Computed values

wolframite-type ScTaO4, (001) surface, 5.1 Å slab
functional: HSE03
E_vac − E_CBM: 3.5 eV

tetragonal Si3C [P-4m2, #115], neutral carbon antisite on the silicon site (CSi) (next to 2 C), 32-atom supercell at +1.2% (001) epitaxial strain
functional: GFN1-xTB (tight binding)
N(E) within ~0.4 eV of EF: 0.199 states/eV per atom